| formula | system | method | remark | result |
|---|---|---|---|---|
| CH$_2$NH* → CH$_2$N* + H* on Mo(110) | - | harmonic transition-state theory on rev-vdW-DF2 | this method missed its lab check on barriers | decadic logarithm of the forward rate coefficient in s⁻¹ at 200 °C 4.0; decadic logarithm of the forward rate coefficient in s⁻¹ at 300 °C 5.7; decadic logarithm of the forward rate coefficient in s⁻¹ at 400 °C 6.8; log10 k$_b$ (s⁻¹ per site, unit coverages) at 300 °C -0.5; log10 of the reactive uptake coefficient per gas-surface collision at T = 300 °C 0.0 |
| reaction Ir(MeCp)(chd)* → Ir(cyclo[C(CH2)CHCHCHCH])(chd)* + H* on Ir(111) | chd: 1,3-cyclohexadiene | harmonic transition-state theory on r2SCAN+rVV10//rev-vdW-DF2 | the same calculation in rev-vdW-DF2 missed its lab check on barriers | decadic logarithm of the forward rate coefficient in s⁻¹ at 200 °C 7.5; decadic logarithm of the forward rate coefficient in s⁻¹ at 300 °C 8.6; decadic logarithm of the forward rate coefficient in s⁻¹ at 400 °C 9.3; log10 k$_b$ (s⁻¹ per site, unit coverages) at 300 °C -18.0; log10 of the reactive uptake coefficient per gas-surface collision at T = 300 °C 0.0 |
| the reaction CH3C(O)2CHC(CH2)O* + O* → CH3C(O)2CHC(CH)O* + OH* on Ru(10-15) | - | harmonic transition-state theory on RPBE//rev-vdW-DF2 | - | lg(k$_f$/s⁻¹) at 200 °C, site-normalised, unit coverages -7.4; lg(k$_f$/s⁻¹) at 300 °C, site-normalised, unit coverages -3.8; lg(k$_f$/s⁻¹) at 400 °C, site-normalised, unit coverages -1.3; log10 k$_b$ (s⁻¹ per site, unit coverages) at 300 °C 1.0 |
| elementary step cyclo[CH$_2$CH$_2$CH$_2$CHCH]_ads → cyclo[CH$_2$CH$_2$CHCHCH]_ads + H_ads at the Si-terminated Mo$_3$Si(110) surface | - | harmonic transition-state theory on rev-vdW-DF2 | this method missed its lab check on barriers | decadic logarithm of the forward rate coefficient in s⁻¹ at 200 °C 6.5; decadic logarithm of the forward rate coefficient in s⁻¹ at 300 °C 7.7; decadic logarithm of the forward rate coefficient in s⁻¹ at 400 °C 8.5; log10 k$_b$ (s⁻¹ per site, unit coverages) at 300 °C 9.0; log10 of the reactive uptake coefficient per gas-surface collision at T = 300 °C -3.1 |